Simulation summary

Cs2BaTe2 [Ibam]
functional: DFT-PBEsol
theoretical E_g (direct): 2.129 eV

Sn₂Zn₂SeTe₃ [P3m1]
functional: PBE0
theoretical E_g (direct): 1.863 eV